- GaBaGeH in P3m1, #156: r²SCAN with spin-orbit coupling r²SCAN single-axis weight of the spin polarisation at the bottom of the conduction band 50 %, CB-edge spin splitting Δ_c from r2SCAN 0.000 meV, VBM spin splitting (r2SCAN) 0.000 meV, CBM Rashba splitting parameter calculated with r²SCAN 0.18 eV Å, α_R (VBM, r2SCAN) 0.00 eV Å
- CaTe₃ in P2₁/m, #11: optB86b-vdW ρ_calc 5.68 g cm⁻³, formation energy ΔE_cp relative to the most competing phases 129 meV/atom, total density of states (TDOS) at E_F 0.55 per eV per atom